CdSiAsP (space group I212121) by HSE => computed direct band gap 1.83 eV, computed fundamental gap including spin–orbit effects 1.81 eV
Ba8SrAu4ReO16 (space group Pm) by HSE => computed direct band gap 2.28 eV
inverse trirutile Cr2WO6 (space group P42/mnm) by HSE => computed direct band gap 3.15 eV, theoretical density 6.87 g cm⁻³, decomposition energy (negative if stable) 0 meV per atom; vs lab value: density = 6680 kg/m³
La$_{8}$Si$_{8}$CO$_{28}$ (space group P1, No. 1), nonmagnetic calculation by r²SCAN => computed direct band gap 1.11 eV